Simulation summary

Compound, Space group, System, Theory, Remark, Surface energy [J m-2]
rutile magnesium fluoride(001), -, 13.8 Å slab, r2SCAN+D4, -, 1.2
MoNi2, P6/mmm, "(10-10) surface, 10.5 Å film", GAM, doubtful: it includes the strain energy of another functional's geometry, 2.7
Pt4GaSn, P4/mmm, "(101) surface, 3.4 Å film", DFT-PBEsol, -, 1.4
Nb4Rh, R-3m, "(0001) surface, 13.8 Å film", hybrid DFT (HSE06), doubtful: it includes the strain energy of another functional's geometry, 3.4